First-principles data

r2SCAN on HSE06 geometries run on monoclinic HfO2 [P21/c], complex formed by Al at the Hf position and interstitial H, charge +1, spin 1/2, about C1 symmetry, nucleus: Hf with 7 O at 2.03 to 2.20 Å, 2.2 Å from the atom with the most spin (remark: a lower, rearranged state exists; the isotropic part lacks core polarization) finished: ¹⁷⁷Hf isotropic hyperfine parameter a_iso = -15.3 MHz, ¹⁷⁷Hf anisotropic hyperfine parameter b (A∥ = a + 2b) = -0.66 MHz